First-principles data

clean W(110) surface, reaction HfCl4 → HfCl3* + Cl*, 1.13 nm² cell by r2SCAN+rVV10 (remark: not checked against measurements; other bonds change too) -> reaction energy from the separated reactants to the adsorbed products -3.06 eV
reduced-density amorphous SiO2, reaction Si-O + H2O → Si-OH + H-O of one molecule with one Si-O bond, lowest found in a search over such bonds by r2SCAN on r2SCAN+rVV10 geometries (remark: the same calculation in r2SCAN+rVV10 missed its lab check on reaction energies; the glass is a bond-switching model) -> E(product) − E(empty glass) − E(free molecule) -0.49 eV
Al(CH3)F2(a) → Al(CH3)F(a) + F(a) on the Mo(110) facet by RPBE//rev-vdW-DF2 (remark: this method puts whole depositions too far uphill) -> reaction energy relative to isolated adsorbed species, without coadsorbate interactions 0.53 eV
reaction H2* + Cl* → HCl* + H* on Ru(0001) by rev-vdW-DF2 (remark: not checked against measurements) -> reaction energy relative to isolated adsorbed species, without coadsorbate interactions 1.29 eV